DFT results

SiF<sub>2</sub> adsorption on Si-terminated MnP-type RhSi(011), axes ordered b < a < c | rev-vdW-DF2 | d(Si_ads–Rh_surf), shortest: 2.33 Å | d(F–Si) in the adsorbate: 1.61 Å
trisilylamine adsorbed on bare Rh(111), coverage 1.01 per nm², reacted: split into Si3NH3 (on Rh) and 6 × H (on Rh), 6 Si-H bonds opened | vdW-DF2 | length of the shortest adsorbate-to-surface Si-Rh bond: 2.36 Å